Calculated properties

[DFT-PBE] Hg2AsI [#160]: mean atomic volume = 36.9 Å3/atom
[DFT-PBEsol] ZnMn [#221] (remark: without LO-TO splitting): ω_max(Γ) = 252 cm^-1
[optB88-vdW] GeBi4Te7 [P-3m1] (remark: doubtful: it includes the strain energy of another functional's geometry): formation energy from the elements = -0.22 eV atom⁻¹; vs lab value: formation enthalpy = -231.7 kJ/mol (298 K, EMF)
[DFT-r2SCAN] ordered Zr0.25Ti0.75O2 [#3], +1.6% strain along the [001] axis, no transverse cell relaxation: mean NN distance = 1.899 angstrom, shortest O–X distance (X in the first shell) = 1.867 angstrom, longest center-to-vertex distance in the O coordination polyhedron = 2.204 angstrom